Compound; Space group; System; Functional; Remark; Result
Cu4Mg5Zn; P4/mmm; (101) surface plane, 9.2 Å thick layer; MACE-MPA-0 (machine-learned potential); -; surface energy 1.04 J/m²
Mg2PtSr; Cmcm; (001) surface plane, 12.2 Å thick layer; HSE06; -; work function 3.28 eV
AuCuF5; C2/c; substitutional Cl on the F site (next to 1 Au), site fraction 1/20; GW (G₀W₀@r2SCAN); -; "calculated widest gap near the Fermi level 3.711 eV; calculated gap between filled and empty levels 3.711 eV"
Ag3Ga2; R-3; -; PBEsol; without LO-TO splitting; top optical phonon 228 cm⁻¹
dolomite-type B2CaO6Sn; -; neutral H at an interstitial site, calculated in a cell of 40 atoms; PBEsol; doubtful: the result may have an error that comes from the set-up or the analysis; largest spin moment on one atom 0.136 μB
FeTaTe2; P3m1; -; r2SCAN+D3(BJ); -; net moment 0.24 μB per atom
Ga5HfIr; P4/mmm; -; SevenNet-l3i5 (machine-learned potential); doubtful: it relaxed to a cell whose proportions differ from the given one's by over 8%; energy of formation -0.43 eV per atom
BiInMg; F-43m; (110) surface plane, 12.4 Å thick layer; WC; -; work function 3.71 eV